DFT results

formula	space group	system	functional	remark	result
InAlSb2	P3m1	-	DFT-PBEsol	-	lattice parameter a 4.470 Å; unit cell dimension c 7.363 Å; density ρ 5.022 g/cm^3; avg. NN distance rNN 2.710 Å; min. Sb–1NN distance 2.675 Å; longest Sb–neighbour distance in the first coordination sphere 2.823 Å
Cs2Cd3N2Se	P6/mmm	-	DFT-PBE	doubtful	lattice parameter a 7.000 Å
Ga2NAs	P-4m2	-	DFT-PBE	-	lattice parameter a 3.647 Å; unit cell dimension c 5.152 Å; density ρ 5.535 g/cm^3; avg. NN distance rNN 2.166 Å; min. Ga–1NN distance 2.090 Å; longest Ga–neighbour distance in the first coordination sphere 2.090 Å
HfZrGe2O8	Pmmm	-1% biaxial strain in the (001) plane	DFT-PBE	-	lattice parameter a 3.061 Å; b lattice parameter 6.601 Å; unit cell dimension c 6.740 Å; density ρ 6.621 g/cm^3; avg. NN distance rNN 1.975 Å; min. Hf–1NN distance 2.038 Å